crystal	symmetry	functional	result
Li11FeCr2Ti4O18	C2/m	r²SCAN+U	density 3.72 g/cm³; energy above competing phases 19 meV/atom
Sr2Y2CP2	P63/mmc	r²SCAN	density 3.71 g/cm³; energy above competing phases 205 meV/atom; cohesive energy 4.67 eV/atom